| compound | system | theory | lowest Γ-point phonon frequency excluding acoustic modes (imaginary reported as negative) [cm^-1] |
|---|---|---|---|
| Heusler FeCo2Ge | -0.8% uniaxial strain along [111] | GGA-PBEsol | 210.4 |